DFT results

rhombohedral Zr₃MoAl₈ (R3m)
functional: r2SCAN
smallest aluminum–aluminum separation d_min: 2.60 Å
distance between the nearest zirconium and aluminum atoms: 3.00 Å
distance between the nearest molybdenum and aluminum atoms: 3.04 Å

hexagonal CaRh₆P₄ (P6̄m2)
functional: r2SCAN
distance between the nearest rhodium and phosphorus atoms: 2.34 Å
distance between the nearest calcium and phosphorus atoms: 2.93 Å

monoclinic Sc₃Cu₈ (C2/m)
functional: r2SCAN
smallest copper–copper separation d_min: 2.61 Å
distance between the nearest scandium and copper atoms: 2.66 Å

cubic Rb₂KYF₆
functional: r2SCAN
distance between the nearest yttrium and fluorine atoms: 2.16 Å
distance between the nearest potassium and fluorine atoms: 2.50 Å
distance between the nearest rubidium and fluorine atoms: 3.30 Å